BaCaTc2O6 (space group Pmc21); DFT (r2SCAN); density: 6.25 g/cm³; energy above competing phases: 46 meV/atom; cohesive energy: 5.75 eV/atom
Sr2Lu2O5 (space group P21/m); DFT (r2SCAN); density: 7.52 g/cm³; energy above competing phases: 48 meV/atom; cohesive energy: 6.38 eV/atom